We ran MVS on K2AgNbO4 (space group I-4) (remark: doubtful) and found that its directionally averaged hole effective mass (harmonic mean) is 5.691 m₀. We ran TM on CaGeIn4O8 (space group R3m) and found that its directionally averaged hole effective mass (harmonic mean) is 2.323 m₀. When BaCuF₄ (space group P4/mbm) is calculated with WC (remark: doubtful), the directionally averaged hole effective mass (harmonic mean) is 3.186 m₀. We ran LDA on Li₂TlI₃ (space group P-4m2) (remark: doubtful) and found that its directionally averaged hole effective mass (harmonic mean) is 0.777 m₀. We ran r2SCAN+D3(BJ) on BeCdSi2P4 (space group I-4) and found that its directionally averaged hole effective mass (harmonic mean) is 0.322 m₀ and its ω_max(Γ) of the simulation cell is 530.6 cm-1. When ordered Mg₀.₅Cd₀.₂₅Zn₀.₂₅Te (space group I-42m) is calculated with PBEsol, the directionally averaged hole effective mass (harmonic mean) is 0.277 m₀, the shear modulus (VRH average) is 14.37 GPa, the Hill Young's modulus E_H is 38.55 GPa, the second-order elastic constant C11 is 52.37 GPa and the second-order elastic constant C12 is 34.82 GPa. When AcScWO₆ (space group P312) is calculated with optB88-vdW, the directionally averaged hole effective mass (harmonic mean) is 1.022 m₀. When Ag3AuS2 (space group R32) is calculated with r2SCAN, the directionally averaged hole effective mass (harmonic mean) is 0.888 m₀.